DFT results

According to PBEsol, a neutral hafnium-site vacancy (next to 3 P) in ordered Hf2BiAs0.5P0.5 (P-3m1) (32-atom host supercell, chemical potentials taken from the elemental phases) has a defect formation energy of 2.79 eV.
At the vdW-DF3-opt1 level, a (11-20)-oriented surface of RbPdF6 (R-3m) (film thickness 11.6 Å) shows a work function of 8.83 eV.
According to r2SCAN, a neutral iridium-site vacancy in CaRuIrSi2 (I-4m2) (25-atom host supercell, chemical potentials taken from the elemental phases) has a defect formation energy of 3.34 eV.
At the PBEsol level, MgRh3In2 (Cmmm) shows a density of states within about 0.4 eV of the Fermi level of 0.277 states/eV per atom.